DFT results

Within DD-r²SCAN, Sn_Hf–W_Hf in baddeleyite-type HfO2 (in its lowest form at each charge) (remark: the supercell may bias an open shell's anisotropy; not checked against measurements) is found to have a slope of the formation energy with tensile biaxial strain in the (001) plane (charge 0) of 74 meV/% and a slope of the formation energy with tensile strain under uniaxial stress along [100] (charge 0) of 7 meV/%.